Calculated properties

Compound  Symmetry  System  Functional  Remark  Eb(solute–vacancy), with Eb > 0 for attraction [eV]
cubic ruthenium monosilicide  Pm-3m, #221  vacancy-assisted Hf migration, on the Si sublattice, in a pair with one Si vacancy  DFT (r2SCAN)  not checked against measurements  0.10
orthorhombic titanium disilicide  Cmcm, #63  vacancy-assisted Li migration, replacing silicon, paired with a silicon vacancy, with a < c < b  RPBE on r2SCAN geometries  not checked against measurements  -0.21
Ru2Al3  I4/mmm  Li migration by the vacancy mechanism, on Ru's site, paired with a vacancy of Ru  PBEsol on r2SCAN geometries  not checked against measurements  0.42
hexagonal tantalum diboride  P6/mmm, #191  vacancy-assisted Ag migration, on the Ta sublattice, in a pair with one Ta vacancy  DFT (r2SCAN)  not checked against measurements; the ideal crystal is unstable in this method  0.18
cubic rhodium aluminide  Pm-3m, #221  vacancy-assisted Ir migration, on the Rh sublattice, in a pair with one Rh vacancy  PBEsol on r2SCAN geometries  not checked against measurements  0.08
hexagonal tantalum disilicide  P6222, #180  vacancy-assisted Pd migration, on the Si sublattice, in a pair with one Si vacancy  PBEsol on r2SCAN geometries  not checked against measurements  -0.08
hexagonal titanium  P63/mmc, #194  vacancy-assisted Ni migration, on the Ti sublattice, in a pair with one Ti vacancy  optB86b-vdW on r2SCAN geometries  not checked against measurements  0.08
ZrC  Fm-3m  Si migration by the vacancy mechanism, on Zr's site, paired with a vacancy of Zr  PBEsol on r2SCAN geometries  not checked against measurements  2.72
NbAl3  I4/mmm  Rh migration by the vacancy mechanism, on Al's site, paired with a vacancy of Al  optB86b-vdW on r2SCAN geometries  not checked against measurements  -0.24
hexagonal titanium aluminum carbide Ti2AlC  P63/mmc, #194  vacancy-assisted Cd migration, on the Al sublattice, in a pair with one Al vacancy  PBEsol on r2SCAN geometries  not checked against measurements  0.12
cubic trinickel silicide  Pm-3m, #221  vacancy-assisted Ga migration, on the Ni sublattice, in a pair with one Ni vacancy  DFT (r2SCAN)  not checked against measurements  0.22
orthorhombic molybdenum mononitride  Pnma, #62  vacancy-assisted Rh migration, Mo-site substitution plus Mo vacancy, b < c < a cell convention  RPBE on r2SCAN geometries  not checked against measurements; the perfect host can distort, which makes this less sure  0.36
cubic ruthenium aluminide  Pm-3m, #221  vacancy-assisted Be migration, on the Al sublattice, in a pair with one Al vacancy  DFT (r2SCAN)  not checked against measurements; the vacancy wasn't relaxed in its final electronic state; in the lowest pair an atom of Ru has filled the Al vacancy and left its own site empty  0.05
cubic niobium carbide  Fm-3m, #225  vacancy-assisted Si migration, on the C sublattice, in a pair with one C vacancy  optB86b-vdW on r2SCAN geometries  not checked against measurements  -0.03
orthorhombic rhodium silicide  Pnma, #62  vacancy-assisted Au migration, Rh sublattice, paired with V_Rh, lattice parameters b < a < c  RPBE on r2SCAN geometries  not checked against measurements  0.33
MoP  P-6m2  Ga migration by the vacancy mechanism, on P's site, paired with a vacancy of P  DFT (r2SCAN)  not checked against measurements  0.00
trigonal divanadium nitride  P-31m, #162  vacancy-assisted Hf migration, substituting for V, as a complex with a vacant V site  PBEsol on r2SCAN geometries  not checked against measurements  0.24
hexagonal titanium silicon carbide  P63/mmc, #194  vacancy-assisted Ir migration, on the Si sublattice, in a pair with one Si vacancy  optB86b-vdW on r2SCAN geometries  not checked against measurements; the host rearranges differently round the pair and the lone vacancy  0.08
orthorhombic iridium monosilicide  Pnma, #62  vacancy-assisted Ag migration, Si sublattice, paired with V_Si, lattice parameters b < a < c  PBEsol on r2SCAN geometries  not checked against measurements  0.39
Ni2Si  Pnma  Ag migration by the vacancy mechanism, on Ni's site, paired with a vacancy of Ni, axes b < a < c  optB86b-vdW on r2SCAN geometries  not checked against measurements  0.21
cubic RuTi intermetallic  Pm-3m, #221  vacancy-assisted Zn migration, on the Ti sublattice, in a pair with one Ti vacancy  RPBE on r2SCAN geometries  not checked against measurements; may not be converged with the cell's size  -0.28
hexagonal pentatitanium trisilicide  P63/mcm, #193  vacancy-assisted Sb migration, Sb substituting for Ti together with an Ti vacancy as the initial state, whose lowest-energy solute-vacancy complex places Sb on an Si site  DFT (r2SCAN)  not checked against measurements; the host rearranges differently round the pair and the lone vacancy  0.43
V2AlC  P63/mmc  Fe migration by the vacancy mechanism, on Al's site, paired with a vacancy of Al  PBEsol on r2SCAN geometries  not checked against measurements  -0.07
hexagonal vanadium nitride  P-6m2, #187  vacancy-assisted Si migration, substituting for V, as a complex with a vacant V site  DFT (r2SCAN)  not checked against measurements; a structure wasn't relaxed in its final electronic state  0.93
hexagonal niobium disilicide  P6222, #180  vacancy-assisted Bi migration, on the Si sublattice, in a pair with one Si vacancy  PBEsol on r2SCAN geometries  not checked against measurements  0.90
cubic hafnium carbide  Fm-3m, #225  vacancy-assisted Ta migration, on the Hf sublattice, in a pair with one Hf vacancy  PBEsol on r2SCAN geometries  not checked against measurements  0.17
cubic ScAl intermetallic  Pm-3m, #221  vacancy-assisted Ir migration, on the Sc sublattice, in a pair with one Sc vacancy  PBEsol on r2SCAN geometries  not checked against measurements; a lower resting form in this method isn't counted; may not be converged with the cell's size  0.12
MoSi2  I4/mmm  Rh migration by the vacancy mechanism, on Mo's site, paired with a vacancy of Mo  DFT (r2SCAN)  not checked against measurements; may not be converged with the cell's size  0.16
cubic IrAl intermetallic  Pm-3m, #221  vacancy-assisted W migration, on the Al sublattice, in a pair with one Al vacancy  PBEsol on r2SCAN geometries  not checked against measurements; may not be converged with the cell's size  0.47
trigonal diniobium nitride  P-31m, #162  vacancy-assisted Rh migration, on the Nb sublattice, in a pair with one Nb vacancy  RPBE on r2SCAN geometries  not checked against measurements  0.47
trigonal Ni2Al3 intermetallic  P-3m1, #164  vacancy-assisted Pd migration, on the Al sublattice, in a pair with one Al vacancy  DFT (r2SCAN)  not checked against measurements; the host rearranges differently round the pair and the lone vacancy; in the lowest pair an atom of Ni has filled the Al vacancy and left its own site empty  0.32
TiN  Fm-3m  Cd migration by the vacancy mechanism, on Ti's site, paired with a vacancy of Ti  DFT (r2SCAN)  not checked against measurements  0.03